Calculated properties

TiIr6Rh (Fm-3m)
functional: r²SCAN+rVV10
DOS within ~0.4 eV of E_F: 0.789 states/eV per atom

Ni3Pd3C2 (C2)
functional: DFT (PBEsol)
DOS within ~0.4 eV of E_F: 0.517 states/eV per atom
mixing energy relative to Ni3C and Pd3C in the R-3c structure: 44.64 meV atom⁻¹

BaY2S3 (P-3m1), Br incorporated on the S sublattice (next to 3 Ba and 3 Y), 16.7% Br-doped
functional: hybrid DFT (HSE06)
DOS within ~0.4 eV of E_F: 0.380 states/eV per atom

4Hb-TaSe2, Li incorporated on the Ta sublattice (site 1 of 2), 1-in-12 replacement
functional: r²SCAN+D3(BJ)-ATM+SOC
DOS within ~0.4 eV of E_F: 0.511 states/eV per atom

Mo2Ir3Rh3 (P-6m2), neutral Mo-on-Ir antisite, 24-atom cell
functional: DFT (PBEsol)
DOS within ~0.4 eV of E_F: 0.678 states/eV per atom

Ti4AuSbN2 (P-6m2), Pb incorporated on the Sb sublattice, 1-in-4 replacement
functional: vdW-DF2
DOS within ~0.4 eV of E_F: 0.753 states/eV per atom

NbPt12Al3 (P4/mmm), neutral Pt vacancy (site 1 of 5), 32-atom cell
functional: r²SCAN-L
DOS within ~0.4 eV of E_F: 0.450 states/eV per atom

Fe3Si (Fm-3m), Ta substituting for Fe (next to 4 Fe and 4 Si), 1 in 24
functional: DFT (r2SCAN)
DOS within ~0.4 eV of E_F: 0.693 states/eV per atom
spin polarization P close to the Fermi level: -41.47 %
total spin magnetic moment of the cell: 50.2 μB
largest local magnetic moment (spin contribution): 2.756 μB

IrCoCu2Al6 (P3m1), Ni incorporated on the Cu sublattice (next to 8 Al and 3 Co), 25% Ni-doped
functional: hybrid DFT (HSE06)
DOS within ~0.4 eV of E_F: 0.246 states/eV per atom

Ca2IrO4 (Cmmm)
functional: hybrid DFT (HSE06)
DOS within ~0.4 eV of E_F: 0.279 states/eV per atom

Rb2NaHgF6 (I4/m), Cs substituting for Rb, 25% Cs
functional: hybrid DFT (HSE06)
remark: doubtful: the average over energy may be far from the value at the Fermi level itself, and can even change the other way
DOS within ~0.4 eV of E_F: 0.279 states/eV per atom

Pt2Si (P-62m), Al incorporated on the Pt sublattice (11-fold site), 8.33% Al-doped
functional: v2-sregTM
DOS within ~0.4 eV of E_F: 0.212 states/eV per atom

Hf2NiP (P21/m)
functional: r²SCAN+rVV10
DOS within ~0.4 eV of E_F: 0.568 states/eV per atom

WCoNi2 (I-4m2)
functional: HSEsol
DOS within ~0.4 eV of E_F: 0.431 states/eV per atom

CaLaSe2 (P4/mmm), neutral antisite Ca on the La sublattice, simulation box of 32 atoms
functional: SG4
DOS within ~0.4 eV of E_F: 0.338 states/eV per atom

Ta3W3Mo2 (P-1), neutral antisite Mo on the Ta sublattice (next to 2 Mo and 6 W), simulation box of 32 atoms
functional: DFT (r2SCAN)
DOS within ~0.4 eV of E_F: 0.469 states/eV per atom

MgSc3Au2 (Pmc2_1), Pb incorporated on the Mg sublattice, 1-in-4 replacement
functional: LAK
DOS within ~0.4 eV of E_F: 0.583 states/eV per atom

Ba2SrRu3O9 (R-3m)
functional: DFT (r2SCAN)
DOS within ~0.4 eV of E_F: 0.586 states/eV per atom

Zr2TiVC4 (R3m), W incorporated on the vanadium sublattice, 1-in-4 replacement
functional: hybrid DFT (HSE06)
DOS within ~0.4 eV of E_F: 0.201 states/eV per atom

Hf3Pd2Al7 (C2/m), neutral Hf vacancy (16-fold site), 36-atom cell
functional: DFT (r2SCAN)
DOS within ~0.4 eV of E_F: 0.298 states/eV per atom

YMnGe (Pnma), neutral Ge-site vacancy, simulation box of 24 atoms
functional: hybrid DFT (HSE06)
DOS within ~0.4 eV of E_F: 0.527 states/eV per atom
spin polarization P close to the Fermi level: 0.75 %
total spin magnetic moment of the cell: 0.436 μB
largest local magnetic moment (spin contribution): 4.355 μB

A15 Nb3Si (Pm-3n)
functional: HISS
DOS within ~0.4 eV of E_F: 0.861 states/eV per atom

Cu6Pd2Sn3 (C2/m)
functional: hybrid DFT (HSE06)
DOS within ~0.4 eV of E_F: 0.244 states/eV per atom
mixing energy relative to Pd8Sn3 and Cu8Sn3 in the C2/m structure: -49.80 meV atom⁻¹

ordered LaNiGe0.5Si0.5 (P4mm), neutral antisite Ge on the Si sublattice, simulation box of 24 atoms
functional: rev-vdW-DF2
DOS within ~0.4 eV of E_F: 0.845 states/eV per atom